Calculated properties

According to SevenNet-0 (machine-learned potential), NbMoN2 (space group Pmc2_1) has a lowest optical phonon at the zone centre (negative if imaginary) of 110.6 cm⁻¹. At the PET-OMat-S (machine-learned potential) level, RuRhZnSn (space group F-43m) shows a lowest optical phonon at the zone centre (negative if imaginary) of 161.1 cm⁻¹.